Calculated properties

Compound & Space group & Case & Method & CBM depth below vacuum [eV] & lab value \\
\hline
galena (PbS) & Fm$\bar{3}$m & (110) slab, 18.8 Å film & hybrid DFT (HSE06) & 3.96 & PbS (Fm-3m): electron affinity = 4.6 eV (300 K) \\